Calculated properties

Formula	Space group	Functional	Result
ZnSnAsP	Cc, no. 9	DFT (PBEsol)	volume 23.6 Å³ per atom
iron nickel oxide Fe₃NiO₄	Pm-3m, no. 221	PET-OMat-S (machine-learned potential)	transverse speed of sound in a polycrystal 2.607 km/s; elastic Debye temperature 402.0 K